{"compound": "hexagonal vanadium disilicide", "method": "r2SCAN meta-GGA", "unit-cell parameter a [angstrom]": 4.532, "lattice parameter c [angstrom]": 6.321, "mass per unit volume [g/cm³]": 4.746, "mean nearest-neighbour (NN) spacing [angstrom]": 2.472, "minimum first-shell coordination distance d_min of V [angstrom]": 2.489, "longest V bond length in the first coordination shell [angstrom]": 2.649, "experiment": "a = 4.572, c = 6.373 Å (C40), density = 4.71 g/cm³ (C40, calculated from X-ray cell)"}
{"compound": "monoclinic Ag₃Cu₅O₄", "space_group": "Cm, #8", "system": "-0.8% uniaxial strain along [001]", "method": "DFT (PBEsol)", "unit-cell parameter a [angstrom]": 6.310, "b-axis lattice constant [angstrom]": 5.995, "lattice parameter c [angstrom]": 9.097, "mass per unit volume [g/cm³]": 6.921, "mean nearest-neighbour (NN) spacing [angstrom]": 1.885, "minimum first-shell coordination distance d_min of O [angstrom]": 1.801}
{"compound": "orthorhombic BaNiBi", "space_group": "Pnma, #62", "method": "DFT (PBE)", "unit-cell parameter a [angstrom]": 8.375, "b-axis lattice constant [angstrom]": 4.961, "lattice parameter c [angstrom]": 7.758}
{"compound": "orthorhombic Ti₄CN₃", "space_group": "Pmmm, #47", "method": "DFT (PBEsol)", "unit-cell parameter a [angstrom]": 2.989, "b-axis lattice constant [angstrom]": 4.218, "lattice parameter c [angstrom]": 5.987, "mass per unit volume [g/cm³]": 5.401, "mean nearest-neighbour (NN) spacing [angstrom]": 2.106}